Calculated properties

SrAu<sub>6</sub>Ga<sub>2</sub> in C2/m, #12, neutral Au-on-Sr antisite defect (Au<sub>Sr</sub>), 36-atom cell | r²SCAN | mean outward shift of the defect site's first shell of neighbours: -0.048 Å | largest shift of a host atom: 0.124 Å
ordered AlP<sub>0.2</sub>Sb<sub>0.8</sub> in I-4, #82, neutral Sb-site vacancy (V<sub>Sb</sub>), 40-atom cell, from the pure elements | LDA (remark: doubtful: it includes the strain energy of another functional's geometry) | formation energy: 3.8 eV
Zr4GaSb in P4/mcc, Al substituting for Ga, 1 in 4 | r²SCAN | lattice constant a: 6.777 Å | lattice constant c: 5.651 Å | mean distance from the doped site to its 10 nearest neighbours: 2.868 Å | change in volume per atom: 0.339 %
AuNSr₂ in P2₁/m, #11, (110) surface, 8.9-Å-thick slab | HISS (remark: doubtful: it includes the strain energy of another functional's geometry) | surface energy: 0.9 J/m2
Fe5Pt2Pd2Ni in P4mm | GGA-PBEsol | volume: 13 Å³/atom
Ti<sub>2</sub>TaZn(110) in P4/mmm, #123, 9.1 Å film | r²SCAN | mean distance to the nearest neighbour: 2.724 Å | distance between the film's outermost nuclei: 6.905 Å | shortest distance between two atoms: 2.713 Å
Cd2Cu3Ga in P63/mmc | GGA-PBEsol | volume: 15 Å³/atom
MnAl<sub>5</sub> in P-62m, #189, neutral O interstitial (O<sub>i</sub>), 36-atom cell | r2SCAN+rVV10 (remark: doubtful: the moment doesn't fit the electron count, so bands are partly filled on this k-mesh) | net spin moment of the cell: 1.517 μB | largest spin moment on one atom: 2.388 μB
Pt3Ni in Pmmm, Co substituting for Ni, 1 in 8 | PET-OMat-S (machine-learned potential) | substitution energy: 0.0 eV
InAl<sub>2</sub>Se<sub>3</sub> in C2/m, #12 | r2SCAN+D3(BJ) | volume: 27 Å³/atom
LaVNiP<sub>2</sub> in I-4m2, #119 | HSE06 (remark: doubtful: it includes the strain energy of another functional's geometry) | formation energy: -1.2 eV/atom
InSb<sub>5</sub>Se<sub>4</sub>Te<sub>5</sub>, ultrathin sheet | HSE06 | computed widest gap near the Fermi level: 0.967 eV | computed gap between filled and empty levels: 0.967 eV
pyrochlore In<sub>2</sub>Ge<sub>2</sub>O<sub>7</sub>, Cu at the Ge position (Cu<sub>Ge</sub>), 1 in 8 | r2SCAN+D3(BJ)-ATM | net spin moment of the cell: 1 μB | largest spin moment on one atom: 0.483 μB
SrCaGe in P4/nmm, (100) surface, 7.3 Å film | TASK | ionization potential: 2.5 eV
Ag<sub>2</sub>SiTe<sub>3</sub>(010) in Cc, #9, 6.6 Å film | HISS+SOC (remark: doubtful: it includes the strain energy of another functional's geometry) | surface energy: 0.3 J/m2
ordered SrSe<sub>0.8</sub>Te<sub>0.2</sub> in I4/m, #87 | HSE06 | volume: 32 Å³/atom